Relaxed structures from a DFT study of CF2 adsorbed on fluorinated rutile GeO2(110), with 5.6 terminal F and 5.6 bridging F per nm²

They can include metastable forms and reference structures, such as a clean host or a free molecule. Learned potentials proposed many of the starting structures, and made any amorphous part.

A slab (CF26Ge48O84), relaxed in r2SCAN+rVV10 with the first 78 atoms held:
159
Lattice="10.6193 0 0 3.3333 10.0826 0 0 0 30" pbc="T T F"
F 0.001 0 5
F 2.326 1.68 5
F 4.652 3.361 5
F 6.977 5.042 5
F 9.302 6.722 5
F 11.627 8.402 5
F 6.473 0.841 5.663
F 8.798 2.521 5.663
F 11.123 4.201 5.662
F 2.83 5.882 5.662
F 5.155 7.562 5.662
F 7.481 9.243 5.663
Ge 0 0.001 6.717
Ge 2.326 1.681 6.717
Ge 4.651 3.361 6.717
Ge 6.977 5.042 6.717
Ge 9.302 6.722 6.717
Ge 11.627 8.403 6.717
O 8.725 0.173 6.83
O 4.22 1.508 6.831
O 11.05 1.853 6.83
O 6.546 3.189 6.831
O 2.756 3.534 6.83
O 8.871 4.869 6.831
O 5.082 5.214 6.83
O 11.197 6.55 6.83
O 7.407 6.895 6.83
O 2.903 8.23 6.83
O 9.733 8.575 6.83
O 5.228 9.91 6.83
Ge 5.31 0.001 6.934
Ge 7.635 1.681 6.933
Ge 9.961 3.361 6.933
Ge 1.667 5.042 6.933
Ge 3.992 6.722 6.933
Ge 6.318 8.403 6.933
O 6.473 0.841 8.081
O 8.798 2.521 8.082
O 11.123 4.201 8.081
O 2.829 5.882 8.081
O 5.155 7.562 8.081
O 7.48 9.243 8.081
O 0.001 0 8.687
O 2.326 1.681 8.687
O 4.651 3.361 8.687
O 6.977 5.042 8.687
O 9.302 6.722 8.687
O 11.628 8.402 8.687
Ge 1.163 0.841 9.883
Ge 3.489 2.521 9.883
Ge 5.814 4.201 9.883
Ge 8.139 5.882 9.883
Ge 10.465 7.562 9.883
Ge 12.79 9.243 9.883
O 8.341 0.704 9.957
Ge 6.473 0.841 10.008
O 4.604 0.977 9.957
O 10.666 2.385 9.957
Ge 8.798 2.521 10.009
O 6.93 2.657 9.957
O 2.373 4.065 9.957
Ge 11.123 4.201 10.009
O 9.255 4.338 9.958
O 4.698 5.745 9.957
Ge 2.83 5.882 10.008
O 11.581 6.018 9.957
O 7.023 7.426 9.957
Ge 5.155 7.562 10.008
O 3.287 7.699 9.958
O 9.349 9.106 9.957
Ge 7.481 9.243 10.008
O 5.612 9.379 9.957
O 0 0.001 11.112
O 2.326 1.681 11.112
O 4.651 3.361 11.112
O 6.976 5.042 11.112
O 9.302 6.722 11.112
O 11.627 8.403 11.112
O 6.474 0.84 11.884
O 8.799 2.521 11.885
O 11.124 4.201 11.885
O 2.83 5.882 11.885
O 5.155 7.561 11.884
O 7.481 9.242 11.884
Ge 0.001 0 12.987
O 8.751 0.137 13.04
O 4.195 1.543 13.037
Ge 2.327 1.681 12.99
O 11.077 1.817 13.041
O 6.519 3.224 13.038
Ge 4.651 3.36 12.99
O 2.783 3.497 13.039
O 8.845 4.905 13.038
Ge 6.977 5.041 12.987
O 5.108 5.177 13.041
O 11.171 6.586 13.038
Ge 9.302 6.722 12.988
O 7.434 6.858 13.04
O 2.877 8.266 13.038
Ge 11.628 8.402 12.987
O 9.759 8.539 13.04
O 5.202 9.947 13.039
Ge 5.31 0 13.11
Ge 7.636 1.681 13.111
Ge 9.961 3.361 13.113
Ge 1.667 5.041 13.112
Ge 3.992 6.721 13.112
Ge 6.318 8.402 13.111
O 6.472 0.841 14.307
O 8.797 2.521 14.308
O 11.124 4.202 14.309
O 2.829 5.882 14.308
O 5.154 7.564 14.307
O 7.481 9.244 14.308
O 0.002 -0.001 14.913
O 2.331 1.68 14.915
O 4.65 3.355 14.915
O 6.979 5.038 14.912
O 9.304 6.72 14.914
O 11.629 8.401 14.914
Ge 1.164 0.841 16.06
Ge 3.489 2.518 16.077
Ge 5.813 4.202 16.055
Ge 8.14 5.88 16.061
Ge 10.467 7.56 16.06
Ge 12.792 9.241 16.061
O 8.368 0.666 16.166
O 4.581 1.011 16.175
O 10.69 2.349 16.163
O 6.904 2.689 16.169
O 2.4 4.027 16.169
O 9.229 4.374 16.167
O 4.725 5.713 16.158
O 11.556 6.053 16.167
O 7.051 7.387 16.16
O 3.261 7.735 16.167
O 9.377 9.07 16.162
O 5.588 9.413 16.167
Ge 6.475 0.838 16.27
Ge 8.798 2.521 16.277
Ge 11.124 4.199 16.278
Ge 2.832 5.88 16.277
Ge 5.156 7.562 16.275
Ge 7.481 9.24 16.274
F -0.001 -0.001 17.331
F 2.31 1.675 17.329
F 4.662 3.382 17.326
F 6.977 5.042 17.329
F 9.303 6.723 17.332
F 11.627 8.401 17.332
F 6.482 0.826 17.996
F 8.796 2.518 17.995
F 11.122 4.2 17.995
F 2.834 5.881 17.994
F 5.159 7.558 17.993
F 7.492 9.222 17.993
C 4.461 1.699 19.652
F 5.377 2.527 20.072
F 4.554 0.666 20.429

A slab (CF26Ge48O84), relaxed in r2SCAN+rVV10 with the first 78 atoms held:
159
Lattice="10.6193 0 0 3.3333 10.0826 0 0 0 30" pbc="T T F"
F 0.001 0 5
F 2.326 1.68 5
F 4.652 3.361 5
F 6.977 5.042 5
F 9.302 6.722 5
F 11.627 8.402 5
F 6.473 0.841 5.663
F 8.798 2.521 5.663
F 11.123 4.201 5.662
F 2.83 5.882 5.662
F 5.155 7.562 5.662
F 7.481 9.243 5.663
Ge 0 0.001 6.717
Ge 2.326 1.681 6.717
Ge 4.651 3.361 6.717
Ge 6.977 5.042 6.717
Ge 9.302 6.722 6.717
Ge 11.627 8.403 6.717
O 8.725 0.173 6.83
O 4.22 1.508 6.831
O 11.05 1.853 6.83
O 6.546 3.189 6.831
O 2.756 3.534 6.83
O 8.871 4.869 6.831
O 5.082 5.214 6.83
O 11.197 6.55 6.83
O 7.407 6.895 6.83
O 2.903 8.23 6.83
O 9.733 8.575 6.83
O 5.228 9.91 6.83
Ge 5.31 0.001 6.934
Ge 7.635 1.681 6.933
Ge 9.961 3.361 6.933
Ge 1.667 5.042 6.933
Ge 3.992 6.722 6.933
Ge 6.318 8.403 6.933
O 6.473 0.841 8.081
O 8.798 2.521 8.082
O 11.123 4.201 8.081
O 2.829 5.882 8.081
O 5.155 7.562 8.081
O 7.48 9.243 8.081
O 0.001 0 8.687
O 2.326 1.681 8.687
O 4.651 3.361 8.687
O 6.977 5.042 8.687
O 9.302 6.722 8.687
O 11.628 8.402 8.687
Ge 1.163 0.841 9.883
Ge 3.489 2.521 9.883
Ge 5.814 4.201 9.883
Ge 8.139 5.882 9.883
Ge 10.465 7.562 9.883
Ge 12.79 9.243 9.883
O 8.341 0.704 9.957
Ge 6.473 0.841 10.008
O 4.604 0.977 9.957
O 10.666 2.385 9.957
Ge 8.798 2.521 10.009
O 6.93 2.657 9.957
O 2.373 4.065 9.957
Ge 11.123 4.201 10.009
O 9.255 4.338 9.958
O 4.698 5.745 9.957
Ge 2.83 5.882 10.008
O 11.581 6.018 9.957
O 7.023 7.426 9.957
Ge 5.155 7.562 10.008
O 3.287 7.699 9.958
O 9.349 9.106 9.957
Ge 7.481 9.243 10.008
O 5.612 9.379 9.957
O 0 0.001 11.112
O 2.326 1.681 11.112
O 4.651 3.361 11.112
O 6.976 5.042 11.112
O 9.302 6.722 11.112
O 11.627 8.403 11.112
O 6.473 0.84 11.884
O 8.799 2.52 11.885
O 11.124 4.201 11.885
O 2.83 5.882 11.885
O 5.155 7.562 11.885
O 7.481 9.242 11.884
Ge 0.001 0 12.988
O 8.751 0.137 13.04
O 4.195 1.545 13.039
Ge 2.326 1.681 12.987
O 11.077 1.817 13.04
O 6.52 3.224 13.037
Ge 4.652 3.362 12.99
O 2.784 3.497 13.041
O 8.845 4.905 13.039
Ge 6.976 5.041 12.99
O 5.108 5.178 13.038
O 11.17 6.586 13.039
Ge 9.302 6.722 12.988
O 7.434 6.858 13.041
O 2.876 8.266 13.039
Ge 11.627 8.402 12.988
O 9.759 8.539 13.04
O 5.202 9.946 13.038
Ge 5.309 0 13.111
Ge 7.636 1.681 13.111
Ge 9.961 3.361 13.112
Ge 1.667 5.042 13.112
Ge 3.993 6.722 13.112
Ge 6.318 8.402 13.113
O 6.472 0.841 14.307
O 8.797 2.521 14.308
O 11.122 4.203 14.307
O 2.83 5.883 14.308
O 5.155 7.562 14.309
O 7.481 9.244 14.308
O 2.328 1.677 14.912
O 4.657 3.361 14.915
O 6.976 5.037 14.916
O 9.303 6.721 14.914
O 11.628 8.401 14.914
O 3.334 10.081 14.914
Ge 1.164 0.84 16.061
Ge 3.488 2.522 16.055
Ge 5.816 4.2 16.077
Ge 8.139 5.881 16.06
Ge 10.465 7.561 16.061
Ge 12.791 9.241 16.06
O 8.367 0.666 16.163
O 4.582 1.012 16.169
O 10.695 2.347 16.161
O 6.904 2.69 16.176
O 2.395 4.03 16.158
O 9.231 4.371 16.167
O 4.726 5.708 16.17
O 11.554 6.054 16.167
O 7.05 7.393 16.163
O 3.261 7.733 16.167
O 9.377 9.07 16.166
O 5.586 9.415 16.167
Ge 6.474 0.838 16.271
Ge 8.801 2.52 16.275
Ge 11.124 4.201 16.276
Ge 2.83 5.88 16.277
Ge 5.156 7.561 16.278
Ge 7.481 9.243 16.277
F 10.618 0 17.332
F 2.325 1.681 17.33
F 4.628 3.357 17.326
F 6.987 5.055 17.329
F 9.303 6.723 17.331
F 11.629 8.403 17.333
F 6.482 0.829 17.997
F 8.814 2.504 17.994
F 11.126 4.197 17.994
F 2.829 5.878 17.995
F 5.157 7.564 17.996
F 7.484 9.244 17.995
C 6.289 3.031 19.654
F 5.218 2.423 20.082
F 7.244 2.624 20.429

A slab (CF26Ge48O84), relaxed in r2SCAN+rVV10 with the first 78 atoms held:
159
Lattice="10.6193 0 0 3.3333 10.0826 0 0 0 30" pbc="T T F"
F 0.001 0 5
F 2.326 1.68 5
F 4.652 3.361 5
F 6.977 5.042 5
F 9.302 6.722 5
F 11.627 8.402 5
F 6.473 0.841 5.663
F 8.798 2.521 5.663
F 11.123 4.201 5.662
F 2.83 5.882 5.662
F 5.155 7.562 5.662
F 7.481 9.243 5.663
Ge 0 0.001 6.717
Ge 2.326 1.681 6.717
Ge 4.651 3.361 6.717
Ge 6.977 5.042 6.717
Ge 9.302 6.722 6.717
Ge 11.627 8.403 6.717
O 8.725 0.173 6.83
O 4.22 1.508 6.831
O 11.05 1.853 6.83
O 6.546 3.189 6.831
O 2.756 3.534 6.83
O 8.871 4.869 6.831
O 5.082 5.214 6.83
O 11.197 6.55 6.83
O 7.407 6.895 6.83
O 2.903 8.23 6.83
O 9.733 8.575 6.83
O 5.228 9.91 6.83
Ge 5.31 0.001 6.934
Ge 7.635 1.681 6.933
Ge 9.961 3.361 6.933
Ge 1.667 5.042 6.933
Ge 3.992 6.722 6.933
Ge 6.318 8.403 6.933
O 6.473 0.841 8.081
O 8.798 2.521 8.082
O 11.123 4.201 8.081
O 2.829 5.882 8.081
O 5.155 7.562 8.081
O 7.48 9.243 8.081
O 0.001 0 8.687
O 2.326 1.681 8.687
O 4.651 3.361 8.687
O 6.977 5.042 8.687
O 9.302 6.722 8.687
O 11.628 8.402 8.687
Ge 1.163 0.841 9.883
Ge 3.489 2.521 9.883
Ge 5.814 4.201 9.883
Ge 8.139 5.882 9.883
Ge 10.465 7.562 9.883
Ge 12.79 9.243 9.883
O 8.341 0.704 9.957
Ge 6.473 0.841 10.008
O 4.604 0.977 9.957
O 10.666 2.385 9.957
Ge 8.798 2.521 10.009
O 6.93 2.657 9.957
O 2.373 4.065 9.957
Ge 11.123 4.201 10.009
O 9.255 4.338 9.958
O 4.698 5.745 9.957
Ge 2.83 5.882 10.008
O 11.581 6.018 9.957
O 7.023 7.426 9.957
Ge 5.155 7.562 10.008
O 3.287 7.699 9.958
O 9.349 9.106 9.957
Ge 7.481 9.243 10.008
O 5.612 9.379 9.957
O 0 0.001 11.112
O 2.326 1.681 11.112
O 4.651 3.361 11.112
O 6.976 5.042 11.112
O 9.302 6.722 11.112
O 11.627 8.403 11.112
O 6.473 0.841 11.885
O 8.797 2.521 11.884
O 11.123 4.202 11.885
O 2.829 5.883 11.884
O 5.155 7.563 11.884
O 7.48 9.243 11.885
Ge 0 0.001 12.988
O 8.751 0.137 13.039
O 4.194 1.544 13.038
Ge 2.326 1.682 12.99
O 11.077 1.817 13.039
O 6.519 3.225 13.041
Ge 4.65 3.361 12.99
O 2.782 3.498 13.037
O 8.845 4.906 13.04
Ge 6.976 5.042 12.987
O 5.108 5.178 13.039
O 11.17 6.586 13.04
Ge 9.302 6.722 12.988
O 7.434 6.859 13.039
O 2.876 8.267 13.04
Ge 11.627 8.403 12.988
O 9.759 8.539 13.039
O 5.202 9.947 13.041
Ge 5.309 0.001 13.112
Ge 7.635 1.681 13.112
Ge 9.961 3.361 13.112
Ge 1.667 5.042 13.111
Ge 3.993 6.722 13.111
Ge 6.318 8.403 13.113
O 6.472 0.84 14.308
O 8.799 2.52 14.307
O 11.125 4.201 14.308
O 2.83 5.881 14.307
O 5.155 7.561 14.308
O 7.481 9.243 14.309
O 0 0.002 14.914
O 2.327 1.686 14.916
O 4.645 3.361 14.915
O 6.975 5.045 14.912
O 9.301 6.724 14.914
O 11.627 8.404 14.914
Ge 1.164 0.841 16.06
Ge 3.486 2.523 16.077
Ge 5.814 4.2 16.055
Ge 8.138 5.883 16.061
Ge 10.463 7.564 16.06
Ge 12.789 9.244 16.061
O 8.367 0.668 16.167
O 4.577 1.015 16.17
O 10.691 2.351 16.167
O 6.907 2.693 16.158
O 2.398 4.032 16.175
O 9.227 4.376 16.161
O 4.721 5.711 16.169
O 11.555 6.056 16.163
O 7.049 7.389 16.167
O 3.259 7.735 16.166
O 9.374 9.072 16.167
O 5.585 9.412 16.163
Ge 6.472 0.843 16.277
Ge 8.798 2.522 16.276
Ge 11.121 4.203 16.275
Ge 2.828 5.884 16.271
Ge 5.155 7.562 16.277
Ge 7.479 9.244 16.278
F -0.001 0 17.331
F 2.315 1.667 17.329
F 4.674 3.365 17.327
F 6.977 5.042 17.33
F 9.304 6.723 17.332
F 11.626 8.402 17.333
F 6.474 0.844 17.995
F 8.796 2.525 17.994
F 11.108 4.218 17.994
F 2.82 5.894 17.997
F 5.152 7.561 17.995
F 7.479 9.241 17.996
C 3.013 3.693 19.654
F 4.083 4.304 20.081
F 2.057 4.1 20.427

A slab (CF26Ge48O84), relaxed in r2SCAN+rVV10 with the first 78 atoms held:
159
Lattice="10.6193 0 0 3.3333 10.0826 0 0 0 30" pbc="T T F"
F 0.001 0 5
F 2.326 1.68 5
F 4.652 3.361 5
F 6.977 5.042 5
F 9.302 6.722 5
F 11.627 8.402 5
F 6.473 0.841 5.663
F 8.798 2.521 5.663
F 11.123 4.201 5.662
F 2.83 5.882 5.662
F 5.155 7.562 5.662
F 7.481 9.243 5.663
Ge 0 0.001 6.717
Ge 2.326 1.681 6.717
Ge 4.651 3.361 6.717
Ge 6.977 5.042 6.717
Ge 9.302 6.722 6.717
Ge 11.627 8.403 6.717
O 8.725 0.173 6.83
O 4.22 1.508 6.831
O 11.05 1.853 6.83
O 6.546 3.189 6.831
O 2.756 3.534 6.83
O 8.871 4.869 6.831
O 5.082 5.214 6.83
O 11.197 6.55 6.83
O 7.407 6.895 6.83
O 2.903 8.23 6.83
O 9.733 8.575 6.83
O 5.228 9.91 6.83
Ge 5.31 0.001 6.934
Ge 7.635 1.681 6.933
Ge 9.961 3.361 6.933
Ge 1.667 5.042 6.933
Ge 3.992 6.722 6.933
Ge 6.318 8.403 6.933
O 6.473 0.841 8.081
O 8.798 2.521 8.082
O 11.123 4.201 8.081
O 2.829 5.882 8.081
O 5.155 7.562 8.081
O 7.48 9.243 8.081
O 0.001 0 8.687
O 2.326 1.681 8.687
O 4.651 3.361 8.687
O 6.977 5.042 8.687
O 9.302 6.722 8.687
O 11.628 8.402 8.687
Ge 1.163 0.841 9.883
Ge 3.489 2.521 9.883
Ge 5.814 4.201 9.883
Ge 8.139 5.882 9.883
Ge 10.465 7.562 9.883
Ge 12.79 9.243 9.883
O 8.341 0.704 9.957
Ge 6.473 0.841 10.008
O 4.604 0.977 9.957
O 10.666 2.385 9.957
Ge 8.798 2.521 10.009
O 6.93 2.657 9.957
O 2.373 4.065 9.957
Ge 11.123 4.201 10.009
O 9.255 4.338 9.958
O 4.698 5.745 9.957
Ge 2.83 5.882 10.008
O 11.581 6.018 9.957
O 7.023 7.426 9.957
Ge 5.155 7.562 10.008
O 3.287 7.699 9.958
O 9.349 9.106 9.957
Ge 7.481 9.243 10.008
O 5.612 9.379 9.957
O 0 0.001 11.112
O 2.326 1.681 11.112
O 4.651 3.361 11.112
O 6.976 5.042 11.112
O 9.302 6.722 11.112
O 11.627 8.403 11.112
O 6.473 0.841 11.885
O 8.798 2.52 11.885
O 11.124 4.2 11.885
O 2.831 5.881 11.884
O 5.156 7.562 11.884
O 7.481 9.242 11.885
Ge 0 0 12.988
O 8.751 0.136 13.041
O 4.194 1.544 13.039
Ge 2.326 1.68 12.988
O 11.077 1.817 13.04
O 6.52 3.224 13.038
Ge 4.651 3.361 12.988
O 2.783 3.497 13.04
O 8.845 4.905 13.039
Ge 6.977 5.041 12.987
O 5.108 5.177 13.04
O 11.171 6.585 13.037
Ge 9.303 6.722 12.99
O 7.434 6.858 13.041
O 2.876 8.266 13.039
Ge 11.627 8.402 12.99
O 9.759 8.539 13.039
O 5.202 9.947 13.039
Ge 5.31 0 13.112
Ge 7.635 1.68 13.113
Ge 9.96 3.361 13.112
Ge 1.667 5.042 13.111
Ge 3.993 6.722 13.112
Ge 6.318 8.402 13.112
O 6.472 0.84 14.309
O 8.798 2.522 14.308
O 11.123 4.202 14.308
O 2.828 5.882 14.308
O 5.154 7.563 14.307
O 7.481 9.243 14.308
O 2.326 1.679 14.914
O 4.652 3.359 14.914
O 6.979 5.038 14.912
O 9.308 6.722 14.915
O 11.626 8.398 14.915
O 3.334 10.082 14.914
Ge 1.164 0.839 16.061
Ge 3.49 2.519 16.06
Ge 5.815 4.2 16.061
Ge 8.139 5.883 16.055
Ge 10.467 7.561 16.077
Ge 12.789 9.242 16.06
O 8.368 0.671 16.163
O 4.579 1.011 16.167
O 10.694 2.348 16.166
O 6.904 2.694 16.168
O 2.398 4.027 16.163
O 9.232 4.372 16.169
O 4.726 5.707 16.161
O 11.555 6.051 16.176
O 7.046 7.39 16.158
O 3.262 7.732 16.167
O 9.377 9.069 16.17
O 5.586 9.415 16.167
Ge 6.474 0.839 16.278
Ge 8.798 2.521 16.277
Ge 11.125 4.199 16.271
Ge 2.832 5.88 16.275
Ge 5.155 7.561 16.276
Ge 7.481 9.241 16.277
F 0.002 0.001 17.331
F 2.327 1.681 17.333
F 4.649 3.36 17.332
F 6.976 5.041 17.33
F 9.279 6.718 17.326
F 11.638 8.416 17.329
F 6.474 0.842 17.996
F 8.801 2.522 17.995
F 11.134 4.189 17.997
F 2.845 5.865 17.994
F 5.157 7.558 17.993
F 7.479 9.239 17.994
C 10.94 6.394 19.654
F 9.87 5.781 20.078
F 11.894 5.994 20.434
